zinc-blende Si0.5Ge0.5, (Sn_Ge–H_i) defect complex, an ordered alloy, charge 0, spin 1/2, about C3v symmetry, nucleus: Si with 1 H at 1.56 Å, 3 Ge at 2.39 Å and 1 Sn at 2.85 Å, 2.85 Å from the atom with the most spin by PBEsol on HSE06 geometries (remark: this charge is never the stable one; sensitive to the k-mesh) -> net spin on the atom (in its Voronoi cell) 0.039 electrons